Calculations on Al2LuLaO6 (space group R32) (uniaxial strain ε = +1% along [0001]) with PBEsol yield a V/N of 10.5 Å³ per atom.
With r2SCAN, we obtain for ordered Ta0.25Nb0.75C (space group P-6m2) (+2.4% biaxial (0001) strain at constant perpendicular cell length) (remark: doubtful) a density of states N(E) averaged over approximately E_F ± 0.2 eV of 0.459 states/eV per atom.
With PBEsol, we obtain for TaSbO5 (space group P2/m) a V/N of 12.2 Å³ per atom.
Calculations on Ti2NiMgO6 (space group R3) with HSE06 yield a maximum spin magnetic moment on a single atom of 1.701 Bohr magnetons.
Calculations on GeSiCSn (space group Pmm2) (at 20 GPa) with PBEsol yield a calculated band-gap energy of 0.00 eV.
Calculations on ZnSnO3 (space group C2/m) (-3% uniaxial strain along [001]) with MACE-MPA-0 (machine-learned potential) yield an energy difference ΔE with respect to the unstrained lattice of 3.800 meV atom⁻¹ and a σ (uniaxial, tension positive) of -3.073 GPa.
With PBE, we obtain for HfZr2Se6 (space group P-3m1) (remark: doubtful: it includes the strain energy of another functional's geometry) a heat of formation of -1.01 eV atom⁻¹.
With TPSS, we obtain for CrFeAl2Ge2 (space group P-4m2) (+1% biaxial strain in the (100) plane) a density of states N(E) averaged over approximately E_F ± 0.2 eV of 0.393 states/eV per atom, a spin polarization P close to the Fermi level of -32.07 % and a maximum spin magnetic moment on a single atom of 1.842 Bohr magnetons.
Calculations on BiCaBa (space group I4/mmm) with PBEsol yield a V/N of 36.1 Å³ per atom.
With PBEsol, we obtain for Al4In2NSb5 (space group P3m1) a density ρ of 4.813 g/cm³, an average distance from each atom to its closest neighbor of 2.516 Å, a lattice constant a of 4.269 Å, a unit-cell parameter c of 21.00 Å and an average distance from the Al site to the atoms in its nearest-neighbour shell of 2.547 Å.
With r2SCAN, we obtain for ordered CdSe0.75Te0.25 (space group P3m1) (uniaxial strain ε = +1.5% along [0001]) a mean transverse normal strain of -0.460 %.
Calculations on ordered Mg0.5Zn0.5Se (space group Cm) with PBE yield a V/N of 25.7 Å³ per atom.